* O vacancy in the near-interface region of a SiO2/Si3N4 heterostructure, 5.2 Å from interface 2 in a-SiO2, coordinated by 2 Si: HSE06 (remark: one site in one model) net spin moment (charge state +1) 1 μB, shortest distance across the vacancy, Si-Si (charge state +1) 4.16 Å, largest Hirshfeld spin of one atom, on Si (charge state +1) 0.65 μB
* N1 Re2 (P63/mmc), structure optimized with r2SCAN: r²SCAN + spin-orbit coupling + Boltzmann transport with a constant mean free path (remark: not checked against measurements) transverse orbital magnetoresistance Δρ/ρ (averaged over three axes, with field times mean free path at 100 T nm) 1.3 %, transverse orbital magnetoresistance Δρ/ρ (averaged over three axes, with field times mean free path at 1000 T nm) 34 %, longitudinal orbital magnetoresistance Δρ/ρ (averaged over three axes, with field times mean free path at 100 T nm) 0.15 %, longitudinal orbital magnetoresistance Δρ/ρ (averaged over three axes, with field times mean free path at 1000 T nm) 2.1 %